Simulation summary

| Compound | Symmetry | System | Theory | Remark | Result |
|---|---|---|---|---|---|
| PdPtSe2O6 | P-1 | -3% uniaxial strain along [001], other dimensions held | DFT-LDA | - | mean electron mass 1.39 electron masses |
| Sn3SiS4Se4 | P2/m | - | rev-vdW-DF2 | - | volume 23.8 Å³ per atom |
| Sb₂AsSe₂ | C2/m, monoclinic | - | SOGGA | doubtful: it includes the strain energy of another functional's geometry | energy of formation -0.14 eV per atom |
| Pb₂STe | R3̄m, rhombohedral | - | r²SCAN | - | volume 30.5 Å³ per atom |
| L10 CoPt | - | -0.5% [001] uniaxial strain | EAM (force field) | - | energy relative to the unstrained cell 0.085 meV/atom; uniaxial stress, positive in tension -0.417 GPa |
| AgLuS₂ | R3̄m, rhombohedral | - | GGA-PBEsol | - | bulk modulus 80 GPa |
| Ba₄Sb₂S | I4/mmm, tetragonal | - | HSE | - | mean electron mass 0.30 electron masses |
| UPd₂Al₃ | P6/mmm, hexagonal | - | PBEsol+D3(BJ)-ATM | not the ground state | net moment 0.34 μB per atom |
| YScO₄ | Cm, monoclinic | (001) plane strained biaxially by +0.5% | DD-r²SCANH | - | calculated band gap 6.19 eV |
| Mo₄TeS₇ | R3m, rhombohedral | - | r²SCAN0 | - | calculated band gap 2.19 eV |
| MgSn₄Te₅ | I4/m, tetragonal | - | LAK | - | volume 34.4 Å³ per atom |
| WFe₂Pt | I4̄m2, tetragonal | - | SevenNet-l3i5 (machine-learned potential) | without LO-TO splitting | top optical phonon 217 cm⁻¹ |
| Sn₃SSeTe | Cm, monoclinic | - | GGA-PBEsol | - | lowest optical phonon at the zone centre (negative if imaginary) 30.57 cm⁻¹ |
| C₁₄H₁₂CoN₂O₁₀ | P1̄, triclinic | - | PBEsol+DMFT | - | largest lasting moment of a d shell in the paramagnet 2.843 μB; largest instantaneous moment of a d shell 2.874 μB |
| Ru2NiSnSi2 | P4/mmm | on the lattice of Ru2NiGeSi2 | SevenNet-l3i5 (machine-learned potential) | doubtful: a control may not isolate what it is meant to, or may not be quite as described | shear modulus (Hill average) 52.59 GPa; Young's modulus (Hill average) 148.4 GPa; elastic constant C11 350.2 GPa; elastic constant C12 269.6 GPa; elastic constant C13 241.4 GPa; elastic constant C33 315.4 GPa |
| MnP-type PdSi | - | under an applied pressure of 3 GPa | DFT-LDA | - | density of states within about 0.2 eV of the Fermi level 0.227 states/eV per atom |
| InGa₅Sb₃As₃ | Pmm2, orthorhombic | - | r²SCAN | - | density 5.463 g/cm³; mean distance to the nearest neighbour 2.541 Å; lattice constant a 4.221 Å; lattice constant b 12.78 Å; lattice constant c 5.935 Å; mean distance from the Sb site to its 4 nearest neighbours 2.680 Å |
| Fe₅CoPd₄ | Cmmm, orthorhombic | - | SevenNet-l3i5 (machine-learned potential) | - | energy of formation -0.10 eV per atom |
| Cs₂NaGaBr₆ | Fm3̄m, cubic | keeping the Cs₂NaInBr₆ lattice | BEEF-vdW | - | Poisson's ratio (Hill average) 0.242; longitudinal speed of sound in a polycrystal 2.418 km/s; transverse speed of sound in a polycrystal 1.411 km/s; elastic Debye temperature 139.1 K |
| HfMo₂Se₄Te₂ | Cm, monoclinic | - | r²SCAN | - | density of states within about 0.2 eV of the Fermi level 0.439 states/eV per atom |
| KInMo₂O₈ | P3̄m1, trigonal | - | HSE | - | calculated band gap 5.80 eV |
| CdSiP₂ chalcopyrite | - | -1.6% [110] uniaxial strain | GLLB-SC | - | mean electron mass 0.35 electron masses |
| ZrNiCuSi2 | I-4m2 | - | SevenNet-0 (machine-learned potential) | - | energy of formation -0.67 eV per atom |
| CoAu2AgIn | P3m1 | - | GGA-PBEsol | - | volume 17.9 Å³ per atom |